{"formula": "O on N's site with added H near the interface of Al2O3 on GaN(0001)", "case": "Al2O3/GaN interface 2, nitrogen-polar (000-1) orientation of the GaN, 6.2 Å into the GaN", "xc": "r2SCAN meta-GGA", "remark": "one site in one model; the passivant doesn't stay bonded at the defect; this method missed its lab check", "bond length N-H (q = +2) [Å]": 1.008, "ν̃_harm(N-H), charge state +2 [cm⁻¹]": 3584, "fundamental N-H stretch frequency (anharmonic), charge state +2 [cm⁻¹]": 3450, "harmonic N–D stretching frequency, charge state +2 [cm⁻¹]": 2619, "anharmonic N–D stretching-mode wavenumber (q = +2) [cm⁻¹]": 2546}
{"formula": "amorphous In-Ga-Zn oxide (In:Ga:Zn = 1:3:6)", "case": "Zn atom (bonded to 4 O; 2.50 Å from the defect) at interstitial H (charge +1; as a hydroxyl; nearest metals Zn at 2.4 Å, Zn at 2.4 Å, Zn at 2.5 Å, Ga at 2.6 Å and Zn at 2.6 Å)", "xc": "r2SCAN meta-GGA", "remark": "not checked against measurements; a learned potential made the glass; without the cell's charged background, about 0.2 eV higher per unit of positive charge; with the core hole its sign may differ", "initial-state zinc 1s core-electron binding energy minus its mean value in the film without defects [eV]": -0.17, "Zn 1s binding energy shift in the initial-state approximation, relative to the same atom without the defect [eV]": -0.14}
{"formula": "amorphous In-Ga oxide (In:Ga = 2:1)", "case": "O atom (bonded to 3 In and 1 Ga; 3.12 Å from the defect) at an O vacancy holding one H (charge -1; as H on metal; the missing O was bonded to 2 In and 1 Ga; nearest metals Ga at 1.9 Å, In at 2.1 Å, In at 2.3 Å, In at 3.2 Å and Ga at 3.3 Å)", "xc": "r2SCAN meta-GGA", "remark": "not checked against measurements; a learned potential made the glass; metals trap two of the electrons, and in HSE06 such forms are almost never as stable as charge +1; without the cell's charged background, about 0.2 eV higher per unit of positive charge; with the core hole its sign may differ", "initial-state oxygen 1s core-electron binding energy minus its mean value in the film without defects [eV]": 0.17, "O 1s binding energy shift in the initial-state approximation, relative to the same atom without the defect [eV]": 0.11}
{"formula": "sublimation Hf2(C6H15NSi)2(NMe2)4(s) → Hf2(C6H15NSi)2(NMe2)4(g) (C6H15NSi has SMILES CC[Si]([N-2])(CC)CC)", "case": "hypothetical molecular crystal built by substitution into the Ti analogue's structure, P21/c, 2 f.u. per primitive cell", "xc": "r²SCAN-D4//rev-vdW-DF2", "remark": "the same calculation in rev-vdW-DF2 missed its lab check on differences between like compounds", "ΔE_sub (static, no vibrations) [kJ mol⁻¹]": 135.1, "molar enthalpy of sublimation at T = 298 K [kJ mol⁻¹]": 132.7, "DFT-D4 dispersion term in the electronic sublimation energy [kJ mol⁻¹]": 94.3}
{"formula": "gaseous MgCpBr", "case": "name: bromo(cyclopentadienyl)magnesium", "xc": "binary-encounter-Bethe (BEB) theory on G0W0 levels//ωB97X-D3(BJ)", "remark": "not checked against measurements", "electron impact energy at maximum σ_ion [eV]": 65}
{"formula": "aqueous cleavage of the Si-H bond of SiH2(NH2)-H (a cluster model of hydrogen-rich nitride or polysilazane) by water", "case": "pure water, 3 explicit water molecules added, via the associative pathway", "xc": "ωB97M-V/SMD//B3LYP-D4", "remark": "this method missed its lab check; probably overstates the barrier, as another protonated group would leave first", "gas-phase electronic energy term in the Gibbs free energy barrier ΔG‡ at 25 °C [kJ mol⁻¹]": 131.4, "continuum solvation correction ΔΔG_solv to the free-energy barrier at 25 °C [kJ mol⁻¹]": -25.2, "zero-point component ΔE_ZPE of the Gibbs activation energy at 25 °C [kJ mol⁻¹]": -8.5, "thermal enthalpy component of the free energy barrier at 25 °C [kJ mol⁻¹]": -4.5, "−TΔ‡S (25 °C) [kJ mol⁻¹]": 9.5}
{"formula": "amorphous HfO2 between TaN(001) electrodes with 4.8 more O per nm²", "case": "O atom (bonded to 1 Al at 1.78 Å and 2 Hf at 2.03 to 2.15 Å; bonded to the added Al; 1.7 Å into the amorphous HfO2 from the electrode's outer plane) at Al on Ta's site (in the electrode's outer plane) in a stack", "xc": "r²SCAN ΔSCF", "remark": "atoms' shifts narrowly missed their lab check; one small model of the interface; the stack has a lower, rebuilt form; the shift's zero is unsure by a few tenths of an eV", "O 1s binding energy shift with respect to the average in defect-free amorphous HfO2 at 3–5.5 Å from the metal [eV]": 0.03}
{"formula": "H-modified Mo(110) (28.6 H nm⁻² added to the bare surface)", "case": "recoil ejection of H from the surface, H knocked outward at 0° to the surface normal, no atom higher, 1 H-Mo bond to the substrate, 0.84 nm² supercell at 0 K", "xc": "r²SCAN molecular dynamics", "remark": "this method missed its lab check on differences between elements' cohesive energies", "recoil ejection threshold [eV]": 2.76, "minimum recoil energy for ejection over the removal energy at frozen geometry": 1.02}
{"formula": "cubic trimolybdenum silicide", "sg": "No. 223", "case": "gallium on the molybdenum site, element-rich limits at μi = μi(pure element) or where a vacancy formation energy reaches zero, other compounds neglected", "xc": "PBEsol on r²SCAN geometries", "remark": "not checked against measurements", "Ga impurity formation energy in the Mo-rich limit, referenced to bulk Ga [eV]": 1.73, "Ga impurity formation energy in the Si-rich limit, referenced to bulk Ga [eV]": 1.24}
{"formula": "reaction WCl6(g) + 5 SiH3CH3(g) → WSi2(s) + 3 SiCl2(g) + 15/2 H2(g) + 5 CH3(g)", "xc": "CCSD(T) with measured sublimation enthalpies and rev-vdW-DF2's formation energy of the solid", "298 K reaction enthalpy [eV]": 8.65}
{"formula": "MoO2Cl2 on the GaN(0001) surface with three Cl atoms per four top-layer Ga", "case": "non-dissociative adsorption, θ = 0.95 nm⁻²", "xc": "r²SCAN+rVV10", "remark": "distant slab atoms move, so it may depend on the cell's size; the slab has an unscreened polarization field", "min. d(Mo–Cl), adsorbate Mo to surface Cl [Å]": 2.57, "min. d(O–Ga), adsorbate O to surface Ga [Å]": 1.90, "largest Mo-O bond length change upon adsorption [Å]": 0.120, "largest Mo-Cl bond length change upon adsorption [Å]": 0.052}
{"formula": "bare AlN(10-10)", "case": "surface Al atom (bonded to 3 N, and to F of the adsorbate; level with the adsorbate-free surface's top heavy atom; one of 4 alike) beside reacted MoF6 (split into F4Mo (on Al and N) and 2 × F (on Al)), coverage 1.08 per nm²", "xc": "HSE06 ΔSCF on r²SCAN+rVV10 geometries", "remark": "its lab check passed, but had no case like this; other products may be lower", "ΔBE(Al 2p3/2) vs. the substrate peak [eV]": 0.61}
{"formula": "gas-phase ion-pair formation e⁻ + ZrH(vinyl)3 → Zr(vinyl)3⁺ (rearranged) + H⁻ + e⁻", "xc": "CCSD(T)//ωB97X-D3(BJ)", "remark": "not checked against measurements", "thermodynamic threshold energy at 0 K [eV]": 8.16}
{"formula": "β-Si3N4(0001) with 6.0 NH2/nm² and 6.0 NH/nm²", "case": "band of the Hf-N stretch of NH2 bonded to Hf (mixed with the motion of the slab's own bonds; the higher in wavenumber of 2 such; one mode per cell) at the reacting site before the step N-HfCl(NH2)2* + NH3 → N-Hf(NH2)3* + HCl (earlier: HfCl4 binds at N-H and loses Cl as HCl, then NH3 replaces the grafted group's Cl with NH2, releasing HCl (twice)), 1.5 nm² surface cell", "xc": "r²SCAN+rVV10", "remark": "not checked against measurements; less sure, as it couples to atoms that were held", "IR intensity per cell with the field normal to the surface [km/mol]": 21}
{"formula": "diffusion of the N vacancy along the Σ3 (111)[1-10] symmetric tilt grain boundary in rock-salt TiN", "xc": "DFT (PBEsol)", "remark": "not checked against measurements", "point-defect segregation energy from bulk TiN (negative if exothermic) [eV]": -0.05}
{"formula": "bare (111)-oriented aluminum surface", "case": "surface Al atom (bonded to 8 Al, and to C of the adsorbate; 0.1 Å above the adsorbate-free surface's top heavy atom; one of 2 alike) beside reacted W(CO)6 (split into C6O5W (on Al) and O (on Al)), surface coverage 0.91 nm⁻²", "xc": "RPBE ΔSCF on r²SCAN+rVV10 geometries", "remark": "its lab check passed, but had no case like this; other products may be lower", "Al 2p3/2 core-level binding energy (CLBE, Fermi-level reference, aligned to one measured peak) [eV]": 72.49, "ΔBE(Al 2p3/2) vs. the substrate peak [eV]": -0.15}
{"formula": "baddeleyite (zirconia)", "case": "nitrogen on the oxygen site next to nitrogen on the oxygen site, charge +2, spin 1, on the O site with 3 Zr at a mean 2.09 Å and the O site with 3 Zr at a mean 2.09 Å, about C1 symmetry, nucleus: Zr with 6 O at 2.07 to 2.26 Å and 1 N at 2.28 Å, 2.28 Å from the atom with the most spin", "xc": "HSE06 hybrid DFT", "remark": "the ground state is unsure; the isotropic part is numerically unsure by about 3 MHz; the isotropic part lacks core polarization", "smallest-magnitude principal value of the ⁹¹Zr hyperfine tensor [MHz]": -16.6, "zirconium-91 principal hyperfine coupling (intermediate in magnitude) [MHz]": -17.0, "⁹¹Zr principal hyperfine coupling constant of largest magnitude [MHz]": -28.7}
{"formula": "reaction Ti(N(CH3)2)3Cp(g) + 2 SiHCl3(g) + 8 H2(g) → TiSi2(s) + 3 HCN(g) + 8 CH4(g) + 6 HCl(g)", "xc": "rev-vdW-DF2", "remark": "this method missed its lab check, putting depositions too far uphill", "electronic energy change of the reaction, ΔE [eV]": 3.03, "reaction free energy at 200 °C with each gas at 1 bar [eV]": -1.28, "reaction free energy at 300 °C with each gas at 1 bar [eV]": -2.25, "reaction free energy at 400 °C with each gas at 1 bar [eV]": -3.18}
{"formula": "single Al atom adsorbed on Ti(0001) at a biaxial strain of −3%", "xc": "transition-state theory on RPBE with PBEsol's prefactor", "remark": "not checked against measurements; probably depends on the cell's size; the clean slab's structure differs between functionals; only a scale, as the barrier is under 3 kT", "Γ_hop per path in the easiest direction at 25 °C [s⁻¹]": 2e+12, "Γ_hop per path in the easiest direction at 100 °C [s⁻¹]": 2.3e+12, "Γ_hop per path in the easiest direction at 250 °C [s⁻¹]": 2.7e+12, "Γ_hop per path in the easiest direction at 400 °C [s⁻¹]": 3e+12}
{"formula": "Pd2Si", "sg": "P-62m", "case": "interstitial Os", "xc": "r2SCAN meta-GGA", "remark": "not checked against measurements; it pushes an atom of Pd off its site", "heat of solution of Os from bulk osmium [eV]": 1.66}
{"formula": "cubic IrAl", "sg": "No. 221", "case": "cadmium on the iridium site", "xc": "r2SCAN meta-GGA", "remark": "not checked against measurements; the ideal crystal is unstable in this method", "heat of solution of cadmium (references: bulk Cd and bulk Ir) [eV]": 3.35}
{"formula": "the reaction SiH3Cl* → SiH3* + Cl* on Co/Si-terminated CoSi(100) precovered with 3.4 CH2CHCH2 per nm²", "case": "1.17 nm² cell", "xc": "rev-vdW-DF2", "remark": "the layer rearranges into a higher form than its reference, and a lower one may exist", "Si–Cl distance in the transition state, breaking bond [Å]": 3.15, "magnitude of the imaginary vibrational wavenumber at the saddle point, slab kept rigid [cm⁻¹]": 97, "q_Bader(ads) at the TS [e]": -0.49, "change in forward activation energy on including zero-point energy [eV]": -0.01}
{"formula": "A-lanthanum oxide", "case": "cobalt on the lanthanum site", "xc": "HSE06 hybrid DFT", "remark": "this method missed its lab check on levels", "zero-phonon transition energy for electron capture by the q = 0 defect [eV]": 3.14, "lattice reorganization energy λ (e⁻ capture, initial q = 0) [eV]": 1.23, "mean phonon energy ħω for electron capture at q = 0 [meV]": 69, "lower bound on the electron–phonon coupling strength (Huang–Rhys S) for electron capture at defect charge 0": 18.0, "configuration-coordinate crossing-point barrier for electron capture by the 0 charge state [eV]": 0.73, "luminescence peak if a centre of charge 0 captures an electron radiatively [eV]": 1.90}
{"formula": "amorphous SiO2 (4.1 F nm⁻²)", "case": "etch step (*O)SiF3 + CF3(g) → *OCF3 + SiF3(g) (CF3• breaking the last Si-O back bond, from the O side; once the site has reacted with 1 HF), site with one Si atom initially bonded to three F (1.56, 1.56, 1.57 Å) and one O (1.60 Å), 1.45 nm² surface cell", "xc": "rev-vdW-DF2//r²SCAN+rVV10", "remark": "not checked against measurements; includes a rearrangement after desorption; one patch of a glass that a learned potential made; one site of one small amorphous model; the surface is metastable, as it has a lower form", "E_des of the gaseous product [eV]": -0.24}
{"formula": "amorphous phase of In-Ga-Zn-O with 5:1:6 cation stoichiometry", "case": "O atom (bonded to 2 In and 3 Zn; 3.85 Å from the defect) at interstitial H (charge +1; as a hydroxyl; nearest metals Ga at 2.6 Å, In at 2.7 Å, In at 2.8 Å, In at 2.9 Å and Zn at 3.3 Å)", "xc": "r2SCAN meta-GGA", "remark": "not checked against measurements; a learned potential made the glass; without the cell's charged background, about 0.2 eV higher per unit of positive charge; with the core hole its sign may differ", "initial-state oxygen 1s core-electron binding energy minus its mean value in the film without defects [eV]": 0.11, "O 1s binding energy shift in the initial-state approximation, relative to the same atom without the defect [eV]": 0.04}
{"formula": "an N vacancy near the interface of Si3N4 on Si(001)", "case": "2.3 Å into the amorphous Si3N4 from interface 2, at a site bonded to 3 Si", "xc": "HSE06 hybrid DFT", "remark": "one site in one model; includes a wider rearrangement of the stack; the carrier is trapped on other atoms nearby; its rebonding leaves an atom further out short of a bond; this method missed its lab check", "offset ΔQ of the potential energy minima in the configuration coordinate diagram, 0/-1 [amu^½ Å]": 1.7}
{"formula": "amorphous Al2O3 with a surface OH density of 7.2 nm⁻²", "case": "N atom (in C16H41N4Ta; bonded to C and Ta) of reacted Ta(NtBu)(NEt2)3 (turned into C16H41N4Ta (with H2 from the slab, on O)), surface coverage 0.45 nm⁻²", "xc": "r²SCAN ΔSCF on r²SCAN+rVV10 geometries", "remark": "not checked against measurements; one small patch, and a learned potential made the glass; the surface is metastable, as it has a lower form; other products may be lower", "core-level N 1s binding-energy shift (relative to N bonded to C and Ta in gaseous Ta(NtBu)(NEt2)3) [eV]": -0.01, "initial-state part of the N 1s shift (relative to N bonded to C and Ta in gaseous Ta(NtBu)(NEt2)3) [eV]": 0.59, "final-state (screening) part of the N 1s shift (relative to N bonded to C and Ta in gaseous Ta(NtBu)(NEt2)3) [eV]": -0.60}
{"formula": "reaction of Ti(OH)3(OTiF2(OH)) with H2O2 in water to yield TiF2(OH)(OOH) and Ti(OH)4", "case": "undissociated solutes at 1 mol L⁻¹ in pure water, no explicit solvent molecules", "xc": "r²SCAN-D4/SMD//B3LYP-D4", "remark": "checked against only a few measurements", "free-energy change ΔG from reactants to products at 25 °C [kJ mol⁻¹]": 2.4}
{"formula": "4H-silicon carbide", "case": "boron on the silicon site next to a carbon antisite on the silicon site, 4H polytype, charge 0, C1 symmetry, atom: the defect's B, with 3 C as neighbours", "xc": "r2SCAN meta-GGA", "remark": "further local modes may be missing", "largest eigenvalue of the on-site force-constant matrix (all other atoms held fixed) [eV/Å²]": 22.8, "second-largest eigenvalue of the single-atom Hessian (all other atoms frozen) [eV/Å²]": 22.2, "on-site force constant along the softest direction (all other atoms fixed) [eV/Å²]": 11.9}
{"formula": "Si(100)-(2×1) passivated with one F per dimer atom (two per dimer)", "case": "etch step (*Si)SiF3 + Br(g) → *Si• + SiBrF3(g) (Br• breaking the last Si-Si back bond; once the site has reacted with 2 F2), 1.18 nm² supercell", "xc": "HSE06-D3(BJ)//r²SCAN+rVV10 with a ωB97M-V cluster correction", "remark": "r2SCAN+rVV10 missed its lab check on barriers; a barrierless path may exist; its electronic state is in doubt; semilocal DFT tends to lower or remove radicals' barriers; without the halogen atom's spin-orbit coupling", "ETS relative to the separated reactants [eV]": 0.45}
{"formula": "Al8SbAs7", "sg": "F-43m", "case": "I on Sb's site, an ordered alloy", "xc": "HSE06 hybrid DFT", "shortest I–Al bond length, q = +2 [Å]": 2.81, "I dopant offset from the lattice site at q = +2 [Å]": 0.02, "shortest I–Al bond length, q = 0 [Å]": 2.76, "I dopant offset from the lattice site at q = 0 [Å]": 0.05}
{"formula": "the reaction NiCp(NO)* + H* → Ni(NO)* + CpH* on Ni/Si-terminated NiSi(111) precovered with 2.6 H per nm²", "case": "1.16 nm² cell", "xc": "optB88-vdW//rev-vdW-DF2", "remark": "the same calculation in rev-vdW-DF2 missed its lab check on clean surfaces' barriers; the layer rearranges into a higher form than its reference, and a lower one may exist; a lower path, on which other bonds change too, may exist; the clean surface's value is doubtful; only an estimate, as no saddle converged; further bonds break past the saddle", "transition-state destabilisation relative to the clean surface, both energies referenced to the gas (positive = less stable) [eV]": 1.14}